DFT results

gas-phase dissociative electron attachment e⁻ + SiMe(OEt)3 → Si(OEt)3 + CH3⁻ by r2SCAN-D4//ωB97X-D3(BJ) (remark: not checked against measurements) → 0 K thermochemical limit for the reaction 3.92 eV
a-In–Ga–Zn–O with cation ratio In:Ga:Zn = 5:1:3, In atom (with a share of the trapped electrons; neighbours O at 2.11, 2.14, 2.16 and 2.16 Å; nearest metal In at 2.80 Å; 5.32 Å from the defect) at interstitial H (charge -1; as a hydroxyl; nearest metals Ga at 2.4 Å, Ga at 2.6 Å, Zn at 2.6 Å, In at 2.7 Å and In at 2.8 Å) by HSE06 ΔSCF on r2SCAN geometries (remark: not checked against measurements; a learned potential made the glass; it may ionize in a larger cell; metals trap two of the electrons, and in HSE06 such forms are almost never as stable as charge +1; includes a lasting rearrangement of the glass; without the cell's charged background, about 0.2 eV higher per unit of positive charge) → E_B(In 3d) − ⟨E_B(In 3d, defect-free film)⟩ -0.72 eV
MAX-phase V2GaC, geometry optimized at the r²SCAN level by HSE06 + Boltzmann transport with a constant mean free path (remark: not checked against measurements) → orbital magnetoresistance with the field perpendicular to the current (three-axis average, field × mean free path = 100 T nm) 0.97 %, orbital magnetoresistance with the field perpendicular to the current (three-axis average, field × mean free path = 1000 T nm) 25 %, longitudinal orbital magnetoresistance Δρ/ρ at Bℓ = 100 T nm, averaged over three axes 0.41 %, longitudinal orbital magnetoresistance Δρ/ρ at Bℓ = 1000 T nm, averaged over three axes 11 %
near-interface N dangling bond back-bonded to two Si for Si3N4 on Si(001), 1.4 Å deep in a-Si3N4, measured from interface 2 by r2SCAN (remark: one site in one model; shallow levels aren't counted) → charge state of lowest formation energy over the whole Si band gap -1 e
m-HfO2 (-101) slab in vacuum (P21/c, 16 cation layers), uncovered surfaces by r2SCAN+rVV10 (remark: not checked against measurements) → average Bader charge on the cations of cation plane 1, counting inwards from the surface (mean of the two sides) 2.59 e, average Bader charge on the cations of cation plane 2, counting inwards from the surface (mean of the two sides) 2.65 e, average Bader charge on the cations of cation plane 3, counting inwards from the surface (mean of the two sides) 2.65 e, average Bader charge on the cations of cation plane 4, counting inwards from the surface (mean of the two sides) 2.66 e, average Bader charge on the cations of cation plane 5, counting inwards from the surface (mean of the two sides) 2.65 e, average Bader charge on the cations of cation plane 6, counting inwards from the surface (mean of the two sides) 2.65 e
reaction between CH3COOH and SiF2(OH)(OSiH3) in aqueous solution giving SiF2(OH)(OC(O)(CH3)) and SiH3(OH), solutes in molecular (undissociated) form, 1 M in pure water, implicit solvation only by ωB97M-V/C-PCM//B3LYP-D4 (remark: checked against only a few measurements) → free energy of reaction ΔG_r (T = 25 °C) 35.4 kJ/mol
gas-phase reaction SiCl3(NiPr2) → SiHCl3 + iPrN=CMe2 by transition-state theory on ωB97M(2)//PBE0-D3(BJ) (remark: not checked against measurements) → log10 of the high-pressure-limit rate constant in s⁻¹ at 200 °C -17.9, log10 of the high-pressure-limit rate constant in s⁻¹ at 300 °C -12.4, log10 of the high-pressure-limit rate constant in s⁻¹ at 400 °C -8.6
HZO (HfZrO4) (Cmmm, orthorhombic), La-for-Hf substitution by DD-RSH-CAM (remark: less sure for a partly filled d or f shell; a lower state may be missing; the carriers may be the host's own; a charge may not be stable; this method missed its lab check) → (+1/0) charge transition level above the VBM 0.86 eV, donor ionization energy (+1/0) 5.59 eV
RhBe intermetallic (Pm-3m, cubic) by r2SCAN + SOC (remark: not checked against measurements) → ρ₀λ product (constant mean free path approximation) 5.44 ×10⁻¹⁶ Ω m²
non-crystalline SiO2 with 4.1 surface OH groups per square nanometer, WF6 adsorbed on a full inhibitor layer of (dimethylamino)trimethylsilane (bound by SiMe3(NMe2) + H* → SiC3H9* + C2H7N; 2.8 per nm²), less one molecule per cell,, 1.45 nm² slab cell, gas phase at 10 Pa by transition-state theory on r2SCAN+rVV10 (remark: not checked against measurements; one patch of a glass that a learned potential made; the slab has a lower form; with estimated vibrations) → log10(θ) at adsorption-desorption equilibrium for the intact molecule, 400 °C, reactions ignored -9.5
a-InGaZnO4, Ga atom (bonded to 4 O at 1.81 to 1.92 Å), melt-quench model no. 1, without defects by r2SCAN (remark: such values missed their lab check; a learned potential made the glass) → ⁷¹Ga quadrupole coupling C_Q (eQV_zz/h) 14.4 MHz, quadrupolar asymmetry 0.40
2H-MoS2 (P63/mmc) with V on 2% of the Mo sites (3.7×10²⁰ cm⁻³), bulk layered crystal, periodic array of neutral dopants, at the undoped r2SCAN+rVV10 lattice, no spin-orbit coupling by TASK on r2SCAN+rVV10 geometries (remark: not checked against measurements) → impurity scattering potential for holes (rms matrix element times cell volume) at q = 0.46 Å⁻¹ and 0.31 eV from the valence band edge 120 eV Å³
substitutional F on the O site in amorphous In-Zn-O (In:Zn = 2:1), avg. over sites by r2SCAN (remark: a learned potential made the glass; not checked against measurements; the sites that gave a value needn't be typical) → reaction energy E_r for occupying the vacant O site from ½F2 (charge state going from 0 to +1, electron chemical potential at the CBM, negative if downhill) -5.10 eV
interstitial O in amorphous In-Ga oxide (In:Ga = 1:1), charge -2, as an oxide ion, with O bonded to Ga at 1.91 Å, Ga at 2.00 Å, In at 2.26 Å, In at 2.38 Å by r2SCAN (remark: a learned potential made the glass) → highest harmonic wavenumber of the defect with the host atoms frozen 571 1/cm, net Bader charge of that oxygen atom -1.32 e
Be_Sn defect in a free-standing 1T-SnS2 monolayer by rev-vdW-DF2 (remark: the same atoms are lower as another defect; such values missed their lab check) → (+2/+1) charge transition level above the VBM 0.19 eV, (+2/+1) charge transition level below the CBM 1.30 eV, vacuum-referenced (+2/+1) charge transition level -6.76 eV, (+1/0) charge transition level above the VBM 0.29 eV, donor ionization energy (+1/0) 1.20 eV, vacuum-referenced (+1/0) charge transition level -6.66 eV
pristine p(2×2)-reconstructed Si(100) with buckled dimers, surface Si atom (bonded to 3 Si, and to Cl of the adsorbate; 0.6 Å below the adsorbate-free surface's top heavy atom) beside intact adsorbed SiMe2Cl2, at a coverage of 0.85/nm² by r2SCAN on r2SCAN+rVV10 geometries (remark: at best metastable, as a reacted form is lower) → Q_Bader of Si (ground state) -0.17 e, Bader charge of Si with the core hole (hole charge included) -0.84 e
δ-titanium nitride, C at an interstitial site, lowest-energy structure on the migration pathway by r2SCAN (remark: not checked against measurements) → minimum principal component of the elastic dipole tensor (positive = expansive) 14.9 eV, median of the three elastic dipole tensor eigenvalues (positive when the crystal tends to expand) 23.9 eV, maximum eigenvalue of the elastic dipole tensor P_ij (positive = expansive) 23.9 eV
conversion of adsorbed CH3C(CH)N and adsorbed oxygen into adsorbed CH3C(C)N and adsorbed OH on Mo(321) by harmonic transition-state theory on optB88-vdW//rev-vdW-DF2 (remark: the same calculation in rev-vdW-DF2 missed its lab check on barriers) → base-10 logarithm of the per-site forward rate constant in s⁻¹ at 200 °C and unit coverages -1.5, base-10 logarithm of the per-site forward rate constant in s⁻¹ at 300 °C and unit coverages 1.0, base-10 logarithm of the per-site forward rate constant in s⁻¹ at 400 °C and unit coverages 2.7, log₁₀(k_−1/s⁻¹), reverse step, per site with θ = 1 for each reacting adsorbate, T = 300 °C 5.8
amorphous In-Ga-Zn oxide (In:Ga:Zn = 1:1:2), O atom (neighbours Ga at 1.86 Å (which has 4 O), Zn at 1.96 Å (4 O), In at 2.15 Å (3 O); 4.35 Å from the defect) at an O vacancy holding one H (charge 0; as H on metal; the missing O was bonded to 1 In, 1 Ga and 2 Zn; nearest metals Ga at 1.8 Å, Zn at 2.3 Å, In at 2.5 Å, Zn at 2.5 Å and Ga at 3.4 Å) by r2SCAN (remark: not checked against measurements; a learned potential made the glass; this form is never the stable one in HSE06) → Fermi contact coupling A_iso of ¹⁷O -47.2 MHz, ¹⁷O hyperfine principal value (smallest in magnitude) -35.1 MHz, ¹⁷O hyperfine principal value (intermediate in magnitude) -35.3 MHz, ¹⁷O hyperfine coupling A_zz (largest-magnitude principal value) -71.3 MHz
amorphous sp² network of BN, one Ne atom by PBE0-D3(BJ) on r2SCAN+rVV10 geometries (remark: not checked against measurements; the glass is a bond-switching model; in some cells counted from a lower form of the glass) → E_sol (most stable site, vs. free gas, < 0 if bound, median of 5 cells) -0.09 eV
Bi3SbTe6 (R-3m), interstitial Al, an ordered alloy, with the pure elements as reservoirs by rev-vdW-DF2 with HSE06 band edges (remark: a lower state may be missing; not checked against measurements) → energy of defect formation with the Fermi level at the gap centre 0.23 eV, defect charge state q (E_F at midgap) 3 e
gaseous NiCl2(thf), name: dichloro(tetrahydrofuran)nickel by PBE0-D3(BJ)//ωB97X-D3(BJ) (remark: the singlet is spin-contaminated, so the true gap is probably about twice this) → electronic energy of the singlet state with respect to the triplet state 0.56 eV
reaction TaH2F2(g) + e⁻ → TaH2F⁻(g) + F(g) by PBE0-D3(BJ)//ωB97X-D3(BJ) (remark: not checked against measurements; a ground state's spin is unsure) → 0 K thermochemical limit for the reaction 5.81 eV
SiHOC(CF3)(CHC(CF3)(O)) on Rh(211) by RPBE//rev-vdW-DF2 (remark: the same calculation in rev-vdW-DF2 missed its lab check; some starts fell apart, so it may be short-lived) → formation energy against H2O(g), CH4(g), SiH4(g), HF(g) and H2(g) 9.49 eV